Calculations on Mn₃CdN (Pm3̄m, #221) with MS2 (remark: not the ground state) yield an average DOS within approximately ±0.2 eV of the Fermi level of 0.403 states/eV per atom, a spin polarization near EF of -56.32 % and a largest local magnetic moment (spin contribution) of 3.341 μB.

Calculations on PtAu₂In (I4̄m2, #119) with r2SCAN yield an average DOS within approximately ±0.2 eV of the Fermi level of 0.312 states/eV per atom, a mean Fermi velocity ⟨vF⟩ of 9.529 10⁵ m/s, an isotropically averaged Drude plasma energy of 6.886 eV, a basal-plane Drude plasma energy ħω_p of 6.060 eV, a Drude plasma frequency for light polarized along c of 8.295 eV and a direction-averaged ρλ of 11.25 10⁻¹⁶ Ω m².

With r2SCAN, we obtain for Al2C (P-3m1) an average DOS within approximately ±0.2 eV of the Fermi level of 0.137 states/eV per atom, an isotropically averaged Drude plasma energy of 4.337 eV, a basal-plane Drude plasma energy ħω_p of 4.190 eV, a Drude plasma frequency for light polarized along c of 4.618 eV, a direction-averaged ρλ of 22.68 10⁻¹⁶ Ω m² and a bulk resistivity × MFP, basal plane of 27.27 10⁻¹⁶ Ω m².

Calculations on TaTiNb₄Si₄ (P4/m, #83) (+0.5% biaxial strain in the (001) plane) with rVV10 yield an average DOS within approximately ±0.2 eV of the Fermi level of 0.563 states/eV per atom.

Calculations on rhombohedral Ni₃C (+2% uniaxial strain along [11-20]) with PBEsol yield an average DOS within approximately ±0.2 eV of the Fermi level of 0.648 states/eV per atom, a total energy per atom referenced to zero strain of 1.890 meV per atom and a uniaxial stress (+ tensile, − compressive) of 3.260 GPa.

With r2SCAN+SOC, we obtain for MgCdPt₂In₂ (P4̄m2, #115) (+2% biaxial strain in the (001) plane) an average DOS within approximately ±0.2 eV of the Fermi level of 0.419 states/eV per atom.

Calculations on Fe₃Si (Fm3̄m, #225) (-1.2% uniaxial strain along [110]) with PBEsol yield an average DOS within approximately ±0.2 eV of the Fermi level of 0.915 states/eV per atom, a mean Fermi velocity ⟨vF⟩ of 2.019 10⁵ m/s, a spin polarization near EF of 15.49 %, a largest local magnetic moment (spin contribution) of 2.476 μB, a total energy per atom referenced to zero strain of 1.530 meV per atom and a uniaxial stress (+ tensile, − compressive) of -3.647 GPa. Experiment gives unstrained Fe3Si (DO3, Fm-3m) an ordered moment of 2.2 μB (for Fe, Fe [B] site, 8 Fe neighbours).

Calculations on V₂TaNbC₄ (P2/m, #10) with OFR2 yield an average DOS within approximately ±0.2 eV of the Fermi level of 0.425 states/eV per atom.

Calculations on inverse Heusler Mn2RuSn (F-43m) with HSE06 yield an average DOS within approximately ±0.2 eV of the Fermi level of 0.285 states/eV per atom, a spin polarization near EF of 49.21 % and a largest local magnetic moment (spin contribution) of 4.228 μB.

With rev-vdW-DF2, we obtain for LaRh₂B₂O (I4/mmm, #139) (+1.5% shear strain between [110] and [001]) an average DOS within approximately ±0.2 eV of the Fermi level of 0.346 states/eV per atom, a total energy per atom referenced to zero strain of 0.835 meV per atom and a shear stress τ of 1.385 GPa.

With AM05, we obtain for NiAgAl (Cmcm, #63) an average DOS within approximately ±0.2 eV of the Fermi level of 0.420 states/eV per atom.

With PBEsol+U, we obtain for GdYIr₃Ga (R3m, #160) (at 12 GPa) an average DOS within approximately ±0.2 eV of the Fermi level of 0.527 states/eV per atom, a spin polarization near EF of 2.44 % and a largest local magnetic moment (spin contribution) of 6.916 μB.

Calculations on VPd (Pmma, #51) (+0.75% uniaxial strain along [100]) with HSE12 yield an average DOS within approximately ±0.2 eV of the Fermi level of 0.860 states/eV per atom, a mean Fermi velocity ⟨vF⟩ of 4.126 10⁵ m/s, a total energy per atom referenced to zero strain of 0.476 meV per atom and a uniaxial stress (+ tensile, − compressive) of 1.465 GPa.

Calculations on Cu₃Si (Cmmm, #65) with PBEsol yield an average DOS within approximately ±0.2 eV of the Fermi level of 0.270 states/eV per atom, a mean Fermi velocity ⟨vF⟩ of 9.222 10⁵ m/s, an isotropically averaged Drude plasma energy of 7.753 eV and a direction-averaged ρλ of 8.275 10⁻¹⁶ Ω m².

Calculations on Hf₃BN₂ (Immm, #71) (-1.5% biaxial strain in the (001) plane) with r2SCAN yield an average DOS within approximately ±0.2 eV of the Fermi level of 0.213 states/eV per atom, a total energy per atom referenced to zero strain of 9.557 meV per atom and a mean in-plane stress σ∥ (positive = tensile) of -8.474 GPa.

Calculations on TiMoCAs (P-6m2) (on the lattice of TiNbCAs) with SCAN yield an average DOS within approximately ±0.2 eV of the Fermi level of 0.427 states/eV per atom.

With r2SCAN+D3(BJ), we obtain for alpha-Sn an average DOS within approximately ±0.2 eV of the Fermi level of 0.026 states/eV per atom.

Calculations on Sc3RhNi2 (P4/mmm) with vdW-DF3-opt2 yield an average DOS within approximately ±0.2 eV of the Fermi level of 0.589 states/eV per atom.

With BEEF-vdW, we obtain for V₆RhPd (Pm3̄, #200) an average DOS within approximately ±0.2 eV of the Fermi level of 1.266 states/eV per atom.

With HISS+SOC, we obtain for TaNb₃AsSb₃ (Pmm2, #25) an average DOS within approximately ±0.2 eV of the Fermi level of 0.161 states/eV per atom.

With rVV10, we obtain for In3Te4 (R-3m) (-0.5% biaxial strain in the (0001) plane) an average DOS within approximately ±0.2 eV of the Fermi level of 0.272 states/eV per atom, a total energy per atom referenced to zero strain of 0.295 meV per atom and a mean in-plane stress σ∥ (positive = tensile) of -0.312 GPa.

Calculations on LaPdGe₂Si (I4mm, #107) (+2% biaxial strain in the (100) plane) with HSE06 yield an average DOS within approximately ±0.2 eV of the Fermi level of 0.214 states/eV per atom and a mean in-plane stress σ∥ (positive = tensile) of 3.080 GPa.

With LAK, we obtain for MgLu₃O (Pm3̄m, #221) an average DOS within approximately ±0.2 eV of the Fermi level of 0.513 states/eV per atom.

Calculations on Ta₂ZnAl (Amm2, #38) (+2% biaxial strain in the (001) plane) with rev-vdW-DF2 yield an average DOS within approximately ±0.2 eV of the Fermi level of 0.484 states/eV per atom and a mean Fermi velocity ⟨vF⟩ of 3.814 10⁵ m/s.